{"formula": "Hf2As2S7", "sg": "Pm", "xc": "r2SCAN+rVV10", "ρ [g/cm^3]": 4.56, "E_hull (compound itself excluded from the hull) [meV per atom]": 54, "atomization energy per atom [eV per atom]": 4.74}
{"formula": "B2 HfRh", "case": "no spin", "xc": "r2SCAN+rVV10", "ρ [g/cm^3]": 13.71, "atomization energy per atom [eV per atom]": 7.13, "density of states at the Fermi energy [per eV per atom]": 0.857}
{"formula": "rock-salt CsF", "xc": "r2SCAN+rVV10", "ρ [g/cm^3]": 4.79, "E_hull (compound itself excluded from the hull) [meV per atom]": -359, "atomization energy per atom [eV per atom]": 3.75, "measured": "density = 4.64 g/cm³ (single crystal), cohesive energy = 711 kJ/mol, or 3.68 eV per atom (heats of formation)"}
{"formula": "barium thorium silicide (BaTh2Si6)", "sg": "P6/mmm", "xc": "r2SCAN+rVV10", "ρ [g/cm^3]": 6.53, "E_hull (compound itself excluded from the hull) [meV per atom]": 39, "atomization energy per atom [eV per atom]": 5.42, "density of states at the Fermi energy [per eV per atom]": 0.59}
{"formula": "barium magnesium aluminum silicide (Ba2MgAl4Si)", "sg": "Pmmn", "xc": "DFT-PBE", "ρ [g/cm^3]": 3.54, "E_hull (compound itself excluded from the hull) [meV per atom]": 38, "atomization energy per atom [eV per atom]": 3.21, "density of states at the Fermi energy [per eV per atom]": 0.31}
{"formula": "cesium gallium fluoride (CsGaF4)", "sg": "Pmmn", "xc": "DFT-r2SCAN", "ρ [g/cm^3]": 4.84, "E_hull (compound itself excluded from the hull) [meV per atom]": -13, "atomization energy per atom [eV per atom]": 4.20}
{"formula": "PtTeS", "sg": "P31c", "xc": "r2SCAN+D4", "ρ [g/cm^3]": 8.07, "E_hull (compound itself excluded from the hull) [meV per atom]": 104}
{"formula": "cesium sodium barium oxide (CsNa3BaO3)", "sg": "Imm2", "xc": "DFT-r2SCAN", "ρ [g/cm^3]": 4.12, "atomization energy per atom [eV per atom]": 3.30}
{"formula": "ThPt5", "sg": "P6/mmm", "xc": "r2SCAN+rVV10", "ρ [g/cm^3]": 18.33, "atomization energy per atom [eV per atom]": 7.02, "density of states at the Fermi energy [per eV per atom]": 0.76}
{"formula": "thallium bismuth oxide (TlBiO2)", "sg": "I-4", "xc": "r2SCAN+rVV10", "ρ [g/cm^3]": 8.07, "E_hull (compound itself excluded from the hull) [meV per atom]": 107, "atomization energy per atom [eV per atom]": 3.65}
{"formula": "PbBr", "sg": "I4/mmm", "xc": "r2SCAN+rVV10", "ρ [g/cm^3]": 6.75, "E_hull (compound itself excluded from the hull) [meV per atom]": 283, "atomization energy per atom [eV per atom]": 2.78, "density of states at the Fermi energy [per eV per atom]": 0.22}
{"formula": "NaVO3·H2O", "sg": "P21", "xc": "DFT-r2SCAN", "ρ [g/cm^3]": 2.42, "atomization energy per atom [eV per atom]": 4.67}